First-principles data

Task: estimate the DFT (PBEsol) result for CuGaSSe (I2₁2₁2₁).
Answer: hole effective mass (harmonic mean over directions) 0.179 m_0

Q: What does Tersoff (force field) give for SiO₂ (Fddd) (+1.2% uniaxial strain along [001])?
A: The total energy per atom referenced to zero strain is 0.490 meV/atom and the applied uniaxial stress (σ > 0 for tension) is 0.889 GPa.